First-principles data

PBEsol gives InGaS2 (No. 31) a static dielectric constant ε_0 of 16.6.
PET-OMat-S (machine-learned potential) predicts that the (11-20) surface of wurtzite AlP (P63mc) (5.8 Å film) has a γ_surf of 0.84 J m-2.
LDA predicts that a neutral Se vacancy (site 1 of 4) in Hg2Al3InSe8 (C2) (28-atom cell, from the pure elements) (remark: doubtful: it includes the strain energy of another functional's geometry) has a ΔE_f of 2.62 eV.
r2SCAN predicts that P_Ge in Si7Ge (No. 215) (substitution level 1/4) (remark: doubtful) has a total magnetic moment per cell of 0.207 μB and a maximum site-projected spin moment of 0.005 μB.